DFT results

compound & symmetry & theory & density of B p states at the Fermi level [per eV per atom of any kind] \\
\hline
K2B11C & P4mm & r²SCAN & 0.122 \\
orthorhombic RuLuB$_{2}$ & Pnma & r²SCAN & 0.146 \\
Li2AgB2 & P-6m2 & r²SCAN & 0.089 \\